DFT results

| Compound | Space group | Theory | Bulk modulus [GPa] |
|---|---|---|---|
| V3MoRu12 | Imm2 | PBEsol | 307 |